DFT results

## amorphous InGaZnO4 (cooled at 3 K/ps), In atom (bonded to 4 O; 3.42 Å from the defect) at interstitial H (charge -1; as H on metal; nearest metals Ga at 1.6 Å, Zn at 2.0 Å, Ga at 2.7 Å, Ga at 2.8 Å and Zn at 3.0 Å)
r²SCAN results
remark: not checked against measurements; a learned potential made the glass; usually not the lowest form at this charge; without the cell's charged background, about 0.2 eV higher per unit of positive charge; with the core hole its sign may differ
initial-state In 1s binding-energy shift (relative to its element's mean in the defect-free film): 0.03 eV
initial-state In 1s binding-energy shift (relative to the same atom without the defect): 0.09 eV